DFT results

| crystal | space group | system | method | remark | ΔE$_{sub}$ [eV] |
|---|---|---|---|---|---|
| Ag$_3$NO$_3$Se | R3c, #161 | Mn$_{\mathrm{Ag}}$ center, 1-in-12 replacement | HSE06 hybrid DFT | - | -1.17 |
| ordered HfS$_{0.5}$Se$_{1.25}$Te$_{0.25}$ | Pm, #6 | Bi$_{\mathrm{Se}}$ center (site 4 of 5), 1-in-20 replacement | rev-vdW-DF2 | doubtful: it includes the strain energy of another functional's geometry | 2.74 |
| Ga7P3Sb4 | Cm | B substituting for Ga (site 1 of 7), 1 in 21 | DFT (PBEsol) | - | 1.04 |
| Zr$_4$RhCu$_3$ | R-3m, #166 | Pt$_{\mathrm{Rh}}$ center, 1-in-4 replacement | HSE06 hybrid DFT | - | -0.37 |
| Ag$_6$Al | C2/m, #12 | Pt$_{\mathrm{Ag}}$ center (next to 11 Ag and 1 Al), 1-in-24 replacement | r²SCAN+SOC | - | -0.37 |
| BaCaZnSe$_3$ | Cmcm, #63 | La$_{\mathrm{Ca}}$ center, 1-in-6 replacement | r²SCAN+D3(BJ)-ATM | - | 0.58 |
| dolomite-type BaB$_2$SnO$_6$ | - | Nb$_{\mathrm{Sn}}$ center, 1-in-4 replacement | revTPSS | doubtful: it includes the strain energy of another functional's geometry | -1.89 |
| Hf$_2$ZrC$_2$N | P3m1, #156 | Nb$_{\mathrm{Hf}}$ center (next to 3 C and 3 N), 1-in-8 replacement | r²SCAN+SOC | - | 1.33 |